## (0001) surface of β-Si₃N₄ covered by 6.0 NH₂ and 6.0 NH per nm², reaction N-Ti(NMe2)3* + NH3 → N-Ti(NH2)(NMe2)2* + HNMe2 (co-reactant's ligand exchange; following N-H* + Ti(NMe2)4 → N-Ti(NMe2)3* + HNMe2; the grafted Ti is bonded to one NH of the surface), 1.50 nm² surface cell
r2SCAN+rVV10 results
length of the new Ti-N bond in the product: 1.91 Å